DFT results

r²SCAN predicts that the (010) surface of Ba6PtS5 (C2/m) (6.7 Å film) has a surface energy per unit area of 0.81 J/m^2.